* ZnCd3STe3 (space group R3m): SCAN (remark: doubtful: it includes the strain energy of another functional's geometry) formation energy -0.5 eV atom⁻¹
* Ag3 Na1 S2 Se2 Zr1 (space group Cmm2): BLYP formation energy -0.8 eV atom⁻¹
* Rb4AlIn3Bi4H4 (space group P3m1): MACE-MPA-0 (machine-learned potential) formation energy -0.2 eV atom⁻¹
* In3AlP2Sb2 (space group Amm2): r2SCAN formation energy -0.3 eV atom⁻¹
* Zr2NbTe6 (space group C2/m): PET-MAD-S 1.6 (machine-learned potential) (remark: doubtful: it includes the strain energy of another functional's geometry) formation energy -0.9 eV atom⁻¹
* Al1 Pb2 Zr5 (space group I4/mcm): r2SCAN formation energy -0.5 eV atom⁻¹
* Cs3 F1 H2 (space group Immm): LDA (remark: doubtful: it includes the strain energy of another functional's geometry) formation energy -1.1 eV atom⁻¹
* Sc4SbTe2S2 (space group C2/m): r2SCAN formation energy -1.7 eV atom⁻¹
* Al3 Co1 Ir1 Rh1 (space group P4mm): PET-OMat-S (machine-learned potential) formation energy -0.9 eV atom⁻¹
* Bi2 Hf1 O5 S1 Sr1 (space group P1): BEEF-vdW (remark: doubtful: it includes the strain energy of another functional's geometry) formation energy -2.1 eV atom⁻¹
* Nb1 O8 Sc2 Ta1 (space group P2): SCAN (remark: doubtful: it includes the strain energy of another functional's geometry) formation energy -3.5 eV atom⁻¹
* Al1 As2 In2 Sb1 (space group I-4m2): PET-OMat-S (machine-learned potential) formation energy -0.2 eV atom⁻¹
* Ag1 Au2 Pd9 (space group P4/mmm): HSE06 (remark: doubtful: it includes the strain energy of another functional's geometry) formation energy -0.1 eV atom⁻¹
* AuAg2SiSe4 (space group I-42m): BEEF-vdW (remark: doubtful: it includes the strain energy of another functional's geometry) formation energy -0.1 eV atom⁻¹
* In1 Rh1 Zn1 Zr1 (space group F-43m): r2SCAN+SOC (remark: doubtful: it includes the strain energy of another functional's geometry) formation energy -0.6 eV atom⁻¹
* Co3 Ti2 Y1 (space group P4/mmm): vdW-DF-C09 (remark: doubtful: it includes the strain energy of another functional's geometry) formation energy -0.4 eV atom⁻¹